low-density amorphous structure of InGaZnO₄ at 5.24 grams per cubic centimetre, O atom (bonded to 1 In, 1 Ga and 1 Zn; 3.15 Å from the defect) at interstitial H (charge -1; as H on metal; nearest metals Ga at 1.6 Å, Zn at 1.8 Å, Ga at 3.0 Å, Zn at 3.2 Å and Ga at 3.3 Å) by r²SCAN (remark: such values missed their lab check; a learned potential made the glass; usually not the lowest form at this charge) -> ¹⁷O quadrupole coupling constant (C_Q) -4.62 MHz, ηQ 0.67